Calculated properties

Task: estimate the r²SCAN result for Zr3C2Te (space group R-3m).
Answer: elongation of the equilibrium crystal shape 1, Wulff shape flatness 1.71, dominant facet family's share of the equilibrium crystal shape (ECS) area 42 %, weighted surface energy γ̄ (Wulff shape) 1.27 J m⁻², formation energy of a 5 nm nanoparticle -0.827 eV/atom and sphericity of the equilibrium crystal shape 0.86

Task: estimate the r²SCAN result for tungsten oxide (WO$_{3}$) (space group P4/nmm, tetragonal).
Answer: elongation of the equilibrium crystal shape 1, Wulff shape flatness 1.96, dominant facet family's share of the equilibrium crystal shape (ECS) area 80 %, weighted surface energy γ̄ (Wulff shape) 0.48 J m⁻², formation energy of a 5 nm nanoparticle -2.243 eV/atom and sphericity of the equilibrium crystal shape 0.82

Task: estimate the r²SCAN result for Sc$_{3}$SbO$_{7}$ (space group C222$_{1}$, orthorhombic).
Answer: elongation of the equilibrium crystal shape 1.16, Wulff shape flatness 1.12, dominant facet family's share of the equilibrium crystal shape (ECS) area 57 %, weighted surface energy γ̄ (Wulff shape) 1.10 J m⁻², formation energy of a 5 nm nanoparticle -2.987 eV/atom and sphericity of the equilibrium crystal shape 0.86

Q: What does r²SCAN give for LiZr3Pd2N (space group Pmma)?
A: The elongation of the equilibrium crystal shape is 1.01, the Wulff shape flatness is 1.52, the dominant facet family's share of the equilibrium crystal shape (ECS) area is 29 %, the weighted surface energy γ̄ (Wulff shape) is 1.31 J m⁻², the formation energy of a 5 nm nanoparticle is -0.640 eV/atom and the sphericity of the equilibrium crystal shape is 0.92.

Task: estimate the r²SCAN result for Ba2MgTeO6 (space group P-3m1).
Answer: elongation of the equilibrium crystal shape 1.08, Wulff shape flatness 1, dominant facet family's share of the equilibrium crystal shape (ECS) area 39 %, weighted surface energy γ̄ (Wulff shape) 1.11 J m⁻², formation energy of a 5 nm nanoparticle -2.390 eV/atom and sphericity of the equilibrium crystal shape 0.94

Q: What does r²SCAN give for TlSc$_{8}$Se$_{3}$S$_{9}$ (space group Pm, monoclinic)?
A: The elongation of the equilibrium crystal shape is 1.11, the Wulff shape flatness is 4.31, the dominant facet family's share of the equilibrium crystal shape (ECS) area is 69 %, the weighted surface energy γ̄ (Wulff shape) is 0.24 J m⁻², the formation energy of a 5 nm nanoparticle is -1.961 eV/atom and the sphericity of the equilibrium crystal shape is 0.61.

Q: What does r²SCAN give for zirconium manganese antimonide (Zr$_{10}$MnSb$_{5}$) (space group I422, tetragonal)?
A: The elongation of the equilibrium crystal shape is 1, the Wulff shape flatness is 1, the dominant facet family's share of the equilibrium crystal shape (ECS) area is 18 %, the weighted surface energy γ̄ (Wulff shape) is 1.48 J m⁻², the formation energy of a 5 nm nanoparticle is -0.465 eV/atom and the sphericity of the equilibrium crystal shape is 0.97.

Q: What does r²SCAN+rVV10 give for Ba$_{3}$GeO (space group Pbcm, orthorhombic)?
A: The elongation of the equilibrium crystal shape is 1.01, the Wulff shape flatness is 1.03, the weighted surface energy γ̄ (Wulff shape) is 0.63 J m⁻², the formation energy of a 5 nm nanoparticle is -1.406 eV/atom and the sphericity of the equilibrium crystal shape is 0.92.

Task: estimate the r²SCAN result for titanium indium boride (Ti$_{7}$In$_{2}$B$_{12}$) (space group R$\bar{3}$m, rhombohedral).
Answer: elongation of the equilibrium crystal shape 1, Wulff shape flatness 8.44, dominant facet family's share of the equilibrium crystal shape (ECS) area 80 %, weighted surface energy γ̄ (Wulff shape) 0.88 J m⁻² and sphericity of the equilibrium crystal shape 0.49

Task: estimate the r²SCAN result for titanium cadmium lead boride (Ti$_{10}$Cd$_{2}$PbB$_{16}$) (space group Immm, orthorhombic).
Answer: elongation of the equilibrium crystal shape 1.01, Wulff shape flatness 8.94, dominant facet family's share of the equilibrium crystal shape (ECS) area 82 %, weighted surface energy γ̄ (Wulff shape) 0.69 J m⁻² and sphericity of the equilibrium crystal shape 0.46

Task: estimate the r²SCAN+rVV10 result for zirconium sulfide (Zr$_{3}$S$_{4}$) (space group Cmmm, orthorhombic).
Answer: elongation of the equilibrium crystal shape 1.01, Wulff shape flatness 1.02, dominant facet family's share of the equilibrium crystal shape (ECS) area 48 %, weighted surface energy γ̄ (Wulff shape) 0.85 J m⁻², formation energy of a 5 nm nanoparticle -1.699 eV/atom and sphericity of the equilibrium crystal shape 0.89

Q: What does r²SCAN give for Sc2ZrNi4Si4 (space group Immm)?
A: The elongation of the equilibrium crystal shape is 1.06, the Wulff shape flatness is 1.04, the dominant facet family's share of the equilibrium crystal shape (ECS) area is 47 %, the weighted surface energy γ̄ (Wulff shape) is 1.90 J m⁻², the formation energy of a 5 nm nanoparticle is -0.669 eV/atom and the sphericity of the equilibrium crystal shape is 0.94.

Task: estimate the r²SCAN result for Sc2Zr2GeS8 (space group C2/m).
Answer: elongation of the equilibrium crystal shape 1.27, Wulff shape flatness 4.33, dominant facet family's share of the equilibrium crystal shape (ECS) area 71 %, weighted surface energy γ̄ (Wulff shape) 0.20 J m⁻² and formation energy of a 5 nm nanoparticle -1.609 eV/atom

Task: estimate the r²SCAN+rVV10 result for metacinnabar (HgS).
Answer: elongation of the equilibrium crystal shape 1, Wulff shape flatness 1, dominant facet family's share of the equilibrium crystal shape (ECS) area 43 %, weighted surface energy γ̄ (Wulff shape) 0.34 J m⁻², formation energy of a 5 nm nanoparticle -0.132 eV/atom and sphericity of the equilibrium crystal shape 0.96

Task: estimate the r²SCAN+rVV10 result for palladium gold niobium telluride (Pd$_{3}$AuNb$_{2}$Te$_{12}$) (space group C2/m, monoclinic).
Answer: elongation of the equilibrium crystal shape 1.29, Wulff shape flatness 2.49, dominant facet family's share of the equilibrium crystal shape (ECS) area 50 %, weighted surface energy γ̄ (Wulff shape) 0.39 J m⁻², formation energy of a 5 nm nanoparticle -0.240 eV/atom and sphericity of the equilibrium crystal shape 0.76

Q: What does r²SCAN+rVV10 give for CaMnSi (space group P4/nmm)?
A: The elongation of the equilibrium crystal shape is 1, the Wulff shape flatness is 2.01, the dominant facet family's share of the equilibrium crystal shape (ECS) area is 43 %, the weighted surface energy γ̄ (Wulff shape) is 1.02 J m⁻² and the formation energy of a 5 nm nanoparticle is -0.340 eV/atom.

Task: estimate the r²SCAN+rVV10 result for Ag2HgSnTe4 (space group #82).
Answer: elongation of the equilibrium crystal shape 1.1, Wulff shape flatness 1, dominant facet family's share of the equilibrium crystal shape (ECS) area 67 %, weighted surface energy γ̄ (Wulff shape) 0.37 J m⁻², formation energy of a 5 nm nanoparticle -0.045 eV/atom and sphericity of the equilibrium crystal shape 0.93

Task: estimate the r²SCAN result for KThPt$_{4}$ intermetallic (space group R32, rhombohedral).
Answer: elongation of the equilibrium crystal shape 1, Wulff shape flatness 2.49, dominant facet family's share of the equilibrium crystal shape (ECS) area 51 %, weighted surface energy γ̄ (Wulff shape) 0.77 J m⁻², formation energy of a 5 nm nanoparticle -0.652 eV/atom and sphericity of the equilibrium crystal shape 0.81

Q: What does r²SCAN give for CsSc$_{4}$Ir$_{12}$Zn$_{2}$Sn$_{2}$ (space group Cmmm, orthorhombic)?
A: The elongation of the equilibrium crystal shape is 1.01, the Wulff shape flatness is 7.84, the dominant facet family's share of the equilibrium crystal shape (ECS) area is 80 %, the weighted surface energy γ̄ (Wulff shape) is 0.46 J m⁻², the formation energy of a 5 nm nanoparticle is -0.360 eV/atom and the sphericity of the equilibrium crystal shape is 0.50.

Task: estimate the r²SCAN result for rubidium niobium oxide (RbNb$_{4}$O$_{10}$) (space group C2/m, monoclinic).
Answer: elongation of the equilibrium crystal shape 1.01, Wulff shape flatness 1.61, dominant facet family's share of the equilibrium crystal shape (ECS) area 39 %, weighted surface energy γ̄ (Wulff shape) 0.40 J m⁻², formation energy of a 5 nm nanoparticle -2.708 eV/atom and sphericity of the equilibrium crystal shape 0.83

Task: estimate the r²SCAN result for SiO$_{2}$ (space group Ibam, orthorhombic).
Answer: elongation of the equilibrium crystal shape 1.04, Wulff shape flatness 1.25, dominant facet family's share of the equilibrium crystal shape (ECS) area 32 %, weighted surface energy γ̄ (Wulff shape) 1.71 J m⁻² and formation energy of a 5 nm nanoparticle -2.831 eV/atom
In experiments on SiO2 (amorphous), the mean surface energy is 0.259 J/m² (296 K, surface enthalpy, dried precipitated silica gel, heat of solution calorimetry).

Q: What does r²SCAN give for YZr4N4 (space group I4/m)?
A: The elongation of the equilibrium crystal shape is 1.05, the Wulff shape flatness is 1, the dominant facet family's share of the equilibrium crystal shape (ECS) area is 58 %, the weighted surface energy γ̄ (Wulff shape) is 1.52 J m⁻², the formation energy of a 5 nm nanoparticle is -1.542 eV/atom and the sphericity of the equilibrium crystal shape is 0.83.

Q: What does r²SCAN+rVV10 give for barium tin oxide (Ba$_{4}$Sn$_{2}$O) (space group P2$_{1}$/m, monoclinic)?
A: The elongation of the equilibrium crystal shape is 1.19, the Wulff shape flatness is 1.2, the dominant facet family's share of the equilibrium crystal shape (ECS) area is 27 %, the weighted surface energy γ̄ (Wulff shape) is 0.52 J m⁻², the formation energy of a 5 nm nanoparticle is -1.174 eV/atom and the sphericity of the equilibrium crystal shape is 0.93.

Task: estimate the r²SCAN result for La$_{3}$InHf$_{5}$Se$_{3}$S$_{10}$ (space group C2/m, monoclinic).
Answer: elongation of the equilibrium crystal shape 1.03, Wulff shape flatness 9.59 and dominant facet family's share of the equilibrium crystal shape (ECS) area 84 %